Computed values

| Crystal | Symmetry | System | Method | Remark | Arrhenius activation energy at 300 °C of the net-transport (not tracer) diffusivity of Ta (along c) [eV] | Log10 of the net-transport (not tracer) diffusivity of Ta in cm²/s at 100 °C (along c) | Log10 of the net-transport (not tracer) diffusivity of Ta in cm²/s at 300 °C (along c) | Log10 of the net-transport (not tracer) diffusivity of Ta in cm²/s at 400 °C (along c) | Prefactor of the net-transport (not tracer) diffusivity of Ta (along c) [cm²/s] | Activation volume of the net-transport (not tracer) diffusivity of Ta (along c) [atomic volumes] |
|---|---|---|---|---|---|---|---|---|---|---|
| Al$_3$Ta | I4/mmm | 0.2 at.% excess Al, D022 structure | r2SCAN + transition-state theory with r2SCAN vibrations | this method missed its lab check on diffusion in compounds; a lower path may exist | 5.69 | -76.9 | -50.1 | -42.7 | 0.9 | 1.38 |